First-principles data

cubic SrCoZn₃ (space group #221)
functional: r2SCAN
spectral position of the reflectivity minimum: 480 nm
R_min at the reflectivity dip: 36 %

cubic MgZrPdCu (space group #216)
functional: r2SCAN
spectral position of the reflectivity minimum: 410 nm
R_min at the reflectivity dip: 37 %

hexagonal MgCu₃Zn₃ (space group #176)
functional: r2SCAN
spectral position of the reflectivity minimum: 520 nm
R_min at the reflectivity dip: 43 %

Sc5Cu2Te (space group I4/mcm)
functional: r2SCAN
spectral position of the reflectivity minimum: 430 nm
R_min at the reflectivity dip: 32 %

stage-1 caesium graphite
functional: r2SCAN
spectral position of the reflectivity minimum: 480 nm
R_min at the reflectivity dip: 2 %

tetragonal ZrRh₂Ir (space group #123)
functional: r2SCAN
spectral position of the reflectivity minimum: 530 nm
R_min at the reflectivity dip: 45 %

rhombohedral hafnium tin carbide (space group #160)
functional: r2SCAN
spectral position of the reflectivity minimum: 550 nm
R_min at the reflectivity dip: 44 %

orthorhombic DyOsB₄ (space group #55)
functional: r2SCAN
spectral position of the reflectivity minimum: 700 nm
R_min at the reflectivity dip: 37 %

monoclinic Y₄PTe₂S (space group #10)
functional: r2SCAN+rVV10
spectral position of the reflectivity minimum: 420 nm
R_min at the reflectivity dip: 23 %

monoclinic Y₄GeSe₂S (space group #10)
functional: r2SCAN
spectral position of the reflectivity minimum: 720 nm
R_min at the reflectivity dip: 21 %

trigonal RbCd₂F₆ (space group #162)
functional: r2SCAN
spectral position of the reflectivity minimum: 600 nm
R_min at the reflectivity dip: 29 %

cubic Sc₃IrO (space group #221)
functional: r2SCAN
spectral position of the reflectivity minimum: 540 nm
R_min at the reflectivity dip: 44 %

rhombohedral Sr₂ZnPtO₆ (space group #148)
functional: r2SCAN
spectral position of the reflectivity minimum: 550 nm
R_min at the reflectivity dip: 9 %

tetragonal NbW₂Ir₃ (space group #123)
functional: r2SCAN
spectral position of the reflectivity minimum: 410 nm
R_min at the reflectivity dip: 56 %

La2Rh2Pd4B (space group P4/mmm)
functional: r2SCAN
spectral position of the reflectivity minimum: 430 nm
R_min at the reflectivity dip: 44 %

hexagonal MnNi₅ (space group #189)
functional: r2SCAN
spectral position of the reflectivity minimum: 460 nm
R_min at the reflectivity dip: 54 %

cubic Ru₂CrSb (space group #225)
functional: r2SCAN
spectral position of the reflectivity minimum: 400 nm
R_min at the reflectivity dip: 47 %

tetragonal Ti₂Ta₂Ir (space group #139)
functional: r2SCAN
spectral position of the reflectivity minimum: 440 nm
R_min at the reflectivity dip: 49 %

Sc2PtGa3 (space group Pmm2)
functional: r2SCAN
spectral position of the reflectivity minimum: 390 nm
R_min at the reflectivity dip: 44 %

Ni3Zn5 (space group Cmmm)
functional: r2SCAN
spectral position of the reflectivity minimum: 510 nm
R_min at the reflectivity dip: 41 %

tetragonal ZrTi₂Ni₂ (space group #127)
functional: r2SCAN
spectral position of the reflectivity minimum: 430 nm
R_min at the reflectivity dip: 52 %

tetragonal CuAg₄Au₄ (space group #139)
functional: r2SCAN
spectral position of the reflectivity minimum: 390 nm
R_min at the reflectivity dip: 38 %

orthorhombic Y₂Cu₃Au (space group #44)
functional: r2SCAN
spectral position of the reflectivity minimum: 390 nm
R_min at the reflectivity dip: 39 %

tetragonal CeMg₂Si₂ (space group #123)
functional: r2SCAN
spectral position of the reflectivity minimum: 610 nm
R_min at the reflectivity dip: 48 %

MnCo2PtN (space group P4/mmm)
functional: r2SCAN
spectral position of the reflectivity minimum: 450 nm
R_min at the reflectivity dip: 48 %

hexagonal SrCa₂Ga₆ (space group #191)
functional: r2SCAN
spectral position of the reflectivity minimum: 470 nm
R_min at the reflectivity dip: 31 %

hexagonal Tl₅Mg₃Br₁₂ (space group #189)
functional: r2SCAN+rVV10
spectral position of the reflectivity minimum: 740 nm
R_min at the reflectivity dip: 7 %

tetragonal VWCr (space group #107)
functional: r2SCAN
spectral position of the reflectivity minimum: 610 nm
R_min at the reflectivity dip: 57 %

La8Ir3PdAu4 (space group R-3m)
functional: r2SCAN
spectral position of the reflectivity minimum: 480 nm
R_min at the reflectivity dip: 33 %

tetragonal ScRuAl (space group #107)
functional: r2SCAN
spectral position of the reflectivity minimum: 420 nm
R_min at the reflectivity dip: 42 %

tetragonal Sc₂RhPt (space group #123)
functional: r2SCAN
spectral position of the reflectivity minimum: 420 nm
R_min at the reflectivity dip: 24 %

tetragonal ZrBi₂ (space group #140)
functional: r2SCAN+rVV10
spectral position of the reflectivity minimum: 410 nm
R_min at the reflectivity dip: 54 %